Compound	Case	Method	Remark	Result
CH₃OH(a) → CH₂OH(a) + H(a) on Rh(211) precovered with 1.7 hexafluoroacetylacetonato ligands/nm²	1.78 nm² cell, hfac: hexafluoroacetylacetonate	harmonic transition-state theory on RPBE//rev-vdW-DF2	the layer has a lower arrangement that the search missed; the layer rearranges into a higher form than its reference, and a lower one may exist; the search may have missed a lower arrangement of the layer; any barrier to entering the layer is left out	log10(s_r) at 300 °C, with s_r the reactive sticking coefficient without blocking by the layer -11.0
*RuOF₄ → *RuF₄ + *O on Ru(0001) predosed with oxygen to 9.8 atoms nm⁻²	simulation cell of 1.02 nm² in the surface plane	harmonic transition-state theory on r2SCAN+rVV10//rev-vdW-DF2	the same calculation in rev-vdW-DF2 missed its lab check on clean surfaces' barriers; may be too fast, as any rise to the separated fragments isn't counted	log10(s_r) at 300 °C, with s_r the reactive sticking coefficient without blocking by the layer 0.0
reaction Ir(acac)(CO)2* → Ir(acac)(CO)* + CO* on Ir(211) precovered with 1.6 acac per nm²	1.82 nm² cell, acac: acetylacetonate	harmonic transition-state theory on rev-vdW-DF2	this method missed its lab check on clean surfaces' barriers; the layer has a lower arrangement that the search missed; the layer rearranges into a higher form than its reference, and a lower one may exist; the search may have missed a lower arrangement of the layer; may be too fast, as any rise to the separated fragments isn't counted	log10(s_r) at 300 °C, with s_r the reactive sticking coefficient without blocking by the layer 0.0
the reaction SiH2I2* → SiH2I* + I* on Co/Si-terminated CoSi(100) precovered with 20.5 Co per nm²	1.17 nm² cell	harmonic transition-state theory on r2SCAN+rVV10//rev-vdW-DF2	the same calculation in rev-vdW-DF2 missed its lab check on clean surfaces' barriers; the energy of spin polarization is rev-vdW-DF2's; the slab's lower magnetic state isn't used; further bonds break past the saddle	log10 γ at 300 °C, γ = reaction probability per gas-surface collision 0.0
reaction Pt(CH3)2(CO)2* → Pt(CH3)2(CO)* + CO* on Si-terminated PtSi(011) (axes b < a < c) precovered with 2.5 H per nm²	simulation cell of 1.58 nm² in the surface plane	harmonic transition-state theory on optB88-vdW//rev-vdW-DF2	the same calculation in rev-vdW-DF2 missed its lab check on clean surfaces' barriers; only an estimate, as no saddle converged; may be too fast, as any rise to the separated fragments isn't counted	log10(s_r) at 300 °C, with s_r the reactive sticking coefficient without blocking by the layer 0.0
reaction CO* → C* + O* on Ni/Si-terminated NiSi(111) precovered with 8.6 CO per nm²	simulation cell of 1.16 nm² in the surface plane	harmonic transition-state theory on optB88-vdW//rev-vdW-DF2	the same calculation in rev-vdW-DF2 missed its lab check on clean surfaces' barriers; the barrier may be far too high, as the path may not begin at the reactant's lowest pose; the surface itself rearranges; the layer rearranges into a higher form than its reference, and a lower one may exist	log10(s_r) at 300 °C, with s_r the reactive sticking coefficient without blocking by the layer -12.2
SiH₃N(CH₃)₂* → N(CH₃)₂* + SiH₃* step on Si-terminated tetragonal-phase MoSi₂(112) at an Cl pre-coverage of 8.1 nm⁻²	simulation cell of 1.24 nm² in the surface plane	harmonic transition-state theory on optB88-vdW//rev-vdW-DF2	the same calculation in rev-vdW-DF2 missed its lab check on clean surfaces' barriers; the layer has a lower arrangement that the search missed; the surface itself rearranges; the layer rearranges into a higher form than its reference, and a lower one may exist; may include a further rebuilding of the surface; may be too fast, as any rise to the separated fragments isn't counted	log10(s_r) at 300 °C, with s_r the reactive sticking coefficient without blocking by the layer -30.7
loss of one H atom from adsorbed CH₃CH(CH₃)OH to the Mo(110) surface, leaving CH₃CH(CH₃)O* and H*, at an iodine precoverage of 5.3 atoms per nm²	simulation cell of 1.12 nm² in the surface plane	harmonic transition-state theory on optB88-vdW//rev-vdW-DF2	the same calculation in rev-vdW-DF2 missed its lab check on clean surfaces' barriers; any barrier to entering the layer is left out; may be too fast, as any rise to the separated fragments isn't counted	log10(s_r) at 300 °C, with s_r the reactive sticking coefficient without blocking by the layer -1.1
Si₂Cl₆(ads) → SiCl₂SiCl₃(ads) + Cl(ads) on TaSi₂(10-12) (Si termination, F precoverage 15.7 nm⁻²)	simulation cell of 1.53 nm² in the surface plane	harmonic transition-state theory on rev-vdW-DF2	this method missed its lab check on clean surfaces' barriers; the layer has a lower arrangement that the search missed; the barrier may be far too high, as the path may not begin at the reactant's lowest pose; the surface itself rearranges; counts from the reactant's rearranged layer; the top may be too high, as its layer is in a higher form than the reactant's; the search may have missed a lower arrangement of the layer; may include a further rebuilding of the surface; no saddle was found on the path; may be too fast, as any rise to the separated fragments isn't counted	log10(s_r) at 300 °C, with s_r the reactive sticking coefficient without blocking by the layer -21.0
reaction SiHCl₃* → SiCl₃* + H* on Si-terminated NbSi₂(10-12) precovered with 3.9 CH₃O per nm²	simulation cell of 1.53 nm² in the surface plane	harmonic transition-state theory on RPBE//rev-vdW-DF2	the saddle is mainly another motion than the bond's breaking; may be too fast, as any rise to the separated fragments isn't counted	log10(s_r) at 300 °C, with s_r the reactive sticking coefficient without blocking by the layer -11.4
decomposition of SiH₂Cl₂* into SiHCl₂* and H* over Si-terminated C54 TiSi₂(111) with CH₃ preadsorbed at 10.3 × 10¹⁴ cm⁻²	simulation cell of 1.36 nm² in the surface plane	harmonic transition-state theory on optB88-vdW//rev-vdW-DF2	the same calculation in rev-vdW-DF2 missed its lab check on clean surfaces' barriers; the layer has a lower arrangement that the search missed; the surface itself rearranges; counts from the reactant's rearranged layer; may include a further rebuilding of the surface; the barrier may be too low, as DFT didn't follow the whole path	log10(s_r) at 300 °C, with s_r the reactive sticking coefficient without blocking by the layer -15.5
reaction Al(CH3)3* → Al(CH3)2* + CH3* on Al/Ni-terminated NiAl(110) precovered with 3.0 (EtCp) per nm²	simulation cell of 1.64 nm² in the surface plane	harmonic transition-state theory on optB88-vdW//rev-vdW-DF2	the same calculation in rev-vdW-DF2 missed its lab check on clean surfaces' barriers; the saddle has no imaginary mode on a rigid slab; the layer rearranges into a higher form than its reference, and a lower one may exist; any barrier to entering the layer is left out	log10(s_r) at 300 °C, with s_r the reactive sticking coefficient without blocking by the layer -4.7
reaction AlH(CH3)2* → AlH(CH3)* + CH3* on Al-terminated RuAl(100) precovered with 3.1 (Cp) per nm²	simulation cell of 1.61 nm² in the surface plane	harmonic transition-state theory on RPBE//rev-vdW-DF2	any barrier to entering the layer is left out; no saddle, and the path may rise further	log10(s_r) at 300 °C, with s_r the reactive sticking coefficient without blocking by the layer -15.6
reaction Co(iPr-amd)2* → Co(iPr-amd)* + iPr-amd* on Si-terminated CoSi2(111) precovered with 5.4 Cl per nm²	1.49 nm² cell, iPr-amd: N,N'-diisopropylacetamidinate	harmonic transition-state theory on rev-vdW-DF2	this method missed its lab check on clean surfaces' barriers; a lower path may have been missed; may be too fast, as any rise to the separated fragments isn't counted	log10(s_r) at 300 °C, with s_r the reactive sticking coefficient without blocking by the layer -10.2
AlI₃(ad) → AlI₂(ad) + I(ad) on Al/Ir-terminated IrAl(110) precovered with 3.9 × 10¹⁴ Al atoms/cm²	simulation cell of 1.02 nm² in the surface plane	harmonic transition-state theory on r2SCAN+rVV10//rev-vdW-DF2	the same calculation in rev-vdW-DF2 missed its lab check on clean surfaces' barriers; may be too fast, as any rise to the separated fragments isn't counted	log10 γ at 300 °C, γ = reaction probability per gas-surface collision 0.0